Simulation summary

crystal; system; method; remark; ⁶⁷Zn quadrupole coupling C_Q (eQV_zz/h) [MHz]
amorphous InGaZnO4 (cooled at 3 K/ps); Zn atom (bonded to 4 O at 1.88 to 2.11 Å), defect-free, quenched sample 3; LAK on r²SCAN geometries; "such values missed their lab check; a learned potential made the glass"; 27.6